{"compound": "bare RuAl(110)", "system": "surface Ru atom (bonded to 6 Al and 4 Ru, and to 2 F of the adsorbate; 0.1 Å above the adsorbate-free surface's top heavy atom) beside reacted hexafluorobutadiene (split into 3 × F (on Al and Ru) and C4F3 (on Al and Ru)), coverage 1.00 per nm²", "method": "r2SCAN ΔSCF on r2SCAN+rVV10 geometries", "remark": "its lab check passed, but had no case like this; its calibration, in a metal, may not carry over; other products may be lower", "Fermi-referenced Ru 3d5/2 XPS binding energy calibrated to a single measured peak [eV]": 278.75}
{"compound": "Ru(0001)-p(2×2)-O (θ = 1/4, hcp sites)", "system": "surface Ru atom (bonded to H and 9 Ru; 1.2 Å below the adsorbate-free surface's top heavy atom) beside reacted AlH3(NMe3) (split into C3H11AlN (on O and Ru) and H (on Ru)), surface coverage 0.99 nm⁻²", "method": "RPBE ΔSCF on r2SCAN+rVV10 geometries", "remark": "its lab check passed, but had no case like this; other products may be lower", "Fermi-referenced Ru 3d5/2 XPS binding energy calibrated to a single measured peak [eV]": 279.51, "ruthenium 3d5/2 core-electron binding energy shift (ΔCEBE) from the same level in the substrate [eV]": -0.48}